Simulation summary

α-quartz SiO2(10-10) (7.6 vicinal silanols nm⁻²), loss peak (mostly the O-H stretch of weakly hydrogen-bonded OH bonded to Si) in the infrared difference spectrum (after less before, reacting groups only, field normal to the surface, 20 cm-1 line width) of the step O-H* + HfCl4 → O-HfCl3* + HCl, 1.3 nm² surface cell
functional: r2SCAN+rVV10
remark: such values missed their lab check in r2SCAN+rVV10; the product may have lower forms
harmonic wavenumber: 3633 cm-1